Computed values

| formula | symmetry | case | method | result |
|---|---|---|---|---|
| Cu₂ZnNiO₅ | #65 | - | r2SCAN+U | density ρ 4.77 g/cm³; energy above the convex hull of competing phases 241 meV atom⁻¹; total DOS at the Fermi energy 0.29 per eV per atom |
| IrV₂O₇ | #2 | - | r2SCAN+rVV10 | density ρ 6.65 g/cm³; energy above the convex hull of competing phases 102 meV atom⁻¹; cohesive energy per atom 5.69 eV atom⁻¹; total DOS at the Fermi energy 0.27 per eV per atom |
| Re₂FePt | #187 | - | r2SCAN | density ρ 18.34 g/cm³; energy above the convex hull of competing phases 324 meV atom⁻¹; cohesive energy per atom 6.28 eV atom⁻¹; total DOS at the Fermi energy 0.66 per eV per atom |
| CuSc₂Te₂F₄ | #12 | - | r2SCAN+rVV10 | density ρ 4.45 g/cm³; energy above the convex hull of competing phases 48 meV atom⁻¹; total DOS at the Fermi energy 0.19 per eV per atom |
| Mn₂Au₃Si | #129 | - | r2SCAN | density ρ 12.54 g/cm³; energy above the convex hull of competing phases 91 meV atom⁻¹; cohesive energy per atom 3.76 eV atom⁻¹; total DOS at the Fermi energy 0.35 per eV per atom |
| Nb₃Zn | #223 | - | r2SCAN | density ρ 8.37 g/cm³; energy above the convex hull of competing phases 73 meV atom⁻¹; cohesive energy per atom 5.21 eV atom⁻¹; total DOS at the Fermi energy 1.08 per eV per atom |
| LaBiO₂ | #166 | - | r2SCAN+rVV10 | density ρ 7.51 g/cm³; energy above the convex hull of competing phases 128 meV atom⁻¹; cohesive energy per atom 5.63 eV atom⁻¹; total DOS at the Fermi energy 0.16 per eV per atom |
| InGaSb4 | Cm | no spin | r2SCAN+rVV10 | density ρ 5.97 g/cm³; cohesive energy per atom 2.92 eV atom⁻¹; total DOS at the Fermi energy 0.054 per eV per atom |
| TaNbSi2N6 | P21 | - | r2SCAN | density ρ 5.90 g/cm³; energy above the convex hull of competing phases 82 meV atom⁻¹; cohesive energy per atom 6.39 eV atom⁻¹ |
| Mn₇OF₁₂ | #81 | - | r2SCAN+U+rVV10 | density ρ 1.80 g/cm³; energy above the convex hull of competing phases 297 meV atom⁻¹ |
| LaBiSnS5 | P21/m | - | r2SCAN+rVV10 | density ρ 5.53 g/cm³; energy above the convex hull of competing phases 65 meV atom⁻¹; cohesive energy per atom 4.29 eV atom⁻¹ |
| La₂SnO₄ | #4 | - | r2SCAN+rVV10 | density ρ 6.27 g/cm³; energy above the convex hull of competing phases 96 meV atom⁻¹; cohesive energy per atom 6.37 eV atom⁻¹ |